DFT results

tetragonal TaW6Pt (space group P4/nmm) was studied in r²SCAN, where its V/N equals 16.1 Å^3/atom.
orthorhombic NaCd2ScHf2S8 (space group P222_1) was studied in r²SCAN+rVV10, where its V/N equals 22.6 Å^3/atom.
Ti15TeO32 (space group P1) was studied in r²SCAN, where its V/N equals 10.6 Å^3/atom.
trigonal NaPbLaIr6B7N7Te12 (space group P3) was studied in r²SCAN+rVV10, where its V/N equals 20.3 Å^3/atom.
Within r²SCAN, cubic Cu7Ge2 (space group Im-3m) is found to have a V/N of 12.3 Å^3/atom.
monoclinic Ag3As2O7 (space group C2/c) was studied in r²SCAN, where its V/N equals 15.4 Å^3/atom.
BaLaYSiO3N2 (space group Fmmm) was studied in r²SCAN, where its V/N equals 14.2 Å^3/atom.
Within r²SCAN+rVV10, Pt2Ga2Al (space group P3m1) is found to have a V/N of 16.0 Å^3/atom.
RbSr2GdSn12O16 (space group P3) was studied in r²SCANh, where its V/N equals 18.8 Å^3/atom.
orthorhombic Pd2AgH (space group Cmcm) was studied in r²SCAN, where its V/N equals 12.4 Å^3/atom.
Within r²SCAN+rVV10, K2CaBr4 (space group Pbam) is found to have a V/N of 33.6 Å^3/atom.
Within r²SCAN+rVV10, triclinic TlCaAl3Si5O16 (space group P-1) is found to have a V/N of 13.3 Å^3/atom.
Within r²SCAN+rVV10, rhombohedral Sr4PdSe3 (space group R-3m) is found to have a V/N of 30.1 Å^3/atom.
cubic FeZr4Ru3Te4 (space group P-43m) was studied in r²SCAN+rVV10, where its V/N equals 20.0 Å^3/atom.
hexagonal LaZn3N3 (space group P6_3/mmc) was studied in HSE06, where its V/N equals 13.4 Å^3/atom.
Within r²SCANh, trigonal Ag12Ir11SbS24 (space group P-3m1) is found to have a V/N of 19.9 Å^3/atom.